Computed values

## Ba2 K1 O12 Os3 in No. 166
DFT-r2SCAN results
electrons per atom (filled shells, K 3p): 6.0
band centre from the Fermi level (filled shells, K 3p): -13.13 eV
electrons per atom (filled shells, Ba 5p): 5.9
band centre from the Fermi level (filled shells, Ba 5p): -12.59 eV
electrons per atom (filled shells, Os 5d): 5.0
band centre from the Fermi level (filled shells, Os 5d): -5.79 eV

## KFeGaF6 in C2/c
r²SCAN+U results
electrons per atom (filled shells, K 3p): 6.0
band centre from the valence band top (filled shells, K 3p): -12.41 eV
electrons per atom (filled shells, Fe 3d): 6.1
band centre from the valence band top (filled shells, Fe 3d): -3.29 eV
electrons per atom (filled shells, Ga 4s): 0.4
band centre from the valence band top (filled shells, Ga 4s): -8.24 eV

## B6 Br1 Cs3 H12 S4 in No. 186
DFT-r2SCAN results
electrons per atom (filled shells, Cs 5p): 6.0
band centre from the valence band top (filled shells, Cs 5p): -6.86 eV
electrons per atom (filled shells, B 2p): 2.6
electrons per atom (filled shells, H 1s): 1.0
band centre from the valence band top (filled shells, H 1s): -3.30 eV
electrons per atom (filled shells, S 3p): 4.2

## La2 Ni1 O6 Sc1 in No. 14
r²SCAN+U results
electrons per atom (filled shells, Sc 3d): 1.2
band centre from the valence band top (filled shells, Sc 3d): -2.78 eV
electrons per atom (filled shells, O 2p): 4.9
band centre from the valence band top (filled shells, O 2p): -2.25 eV

## Bi1 Co1 F5 in No. 15
r²SCAN+U results
electrons per atom (filled shells, F 2p): 5.7
band centre from the valence band top (filled shells, F 2p): -3.91 eV

## Ga7 Zr3 in No. 12
DFT-r2SCAN results
electrons per atom (filled shells, Zr 4d): 3.3
band centre from the Fermi level (filled shells, Zr 4d): -2.37 eV
electrons per atom (filled shells, Ga 4s): 1.1
band centre from the Fermi level (filled shells, Ga 4s): -6.58 eV
electrons per atom (filled shells, Ga 4p): 2.0
band centre from the Fermi level (filled shells, Ga 4p): -3.63 eV

## Au2 In1 Zn2 in No. 127
DFT-r2SCAN results
electrons per atom (filled shells, Au 5d): 9.7
band centre from the Fermi level (filled shells, Au 5d): -5.12 eV
electrons per atom (filled shells, Zn 3d): 10
band centre from the Fermi level (filled shells, Zn 3d): -7.82 eV
electrons per atom (filled shells, In 5s): 1.4
band centre from the Fermi level (filled shells, In 5s): -5.31 eV

## H2 O6 Se2 Zn1 in No. 14
DFT-r2SCAN results
electrons per atom (filled shells, Zn 3d): 9.9
band centre from the valence band top (filled shells, Zn 3d): -3.84 eV
electrons per atom (filled shells, H 1s): 0.4
band centre from the valence band top (filled shells, H 1s): -6.63 eV
electrons per atom (filled shells, Se 4p): 2.1
band centre from the valence band top (filled shells, Se 4p): -4.61 eV